LAK predicts that La6C2SnSb [Fm-3m] (remark: doubtful: it includes the strain energy of another functional's geometry) has a formation energy of -0.62 eV/atom.